DFT results

compound; symmetry; theory; result
intermetallic NaSrHg2Sn2; P-6m2; r2SCAN; "density 7.65 g/cm^3; decomposition energy (negative if stable) 3 meV per atom; cohesive energy of the solid 2.16 eV/atom; electronic density of states at the Fermi level N(EF) 0.40 per eV per atom"
TaSbO4; Cc; r2SCAN; static dielectric constant 74.2
molybdenum rhodium boride MoRhB; Pnma; r2SCAN; mean atomic volume 11.6 Å³/atom
intermetallic TiCuSn; P63mc; phonons alone in PBEsol, at 300 K; 300 K mean free path of conduction electrons 5.7 nm